{"compound": "methylated amorphous SiO2 with 2.8 Si-CH3/nm² and 1.4 OH/nm² (model of SiOCH)", "system": "bis(ethylcyclopentadienyl)ruthenium adsorbed on a full inhibitor layer of (dimethylamino)dimethyl(octyl)silane (bound by SiMe2(nOct)(NMe2) + H* → SiC10H23* + C2H7N; 0.7 per nm²), 1.45 nm² of surface per supercell", "method": "rev-vdW-DF2//r²SCAN+rVV10", "remark": "not checked against measurements; one patch of a glass that a learned potential made; the slab may have a lower form", "molecular ΔE_ads (negative for binding) [eV]": -0.62}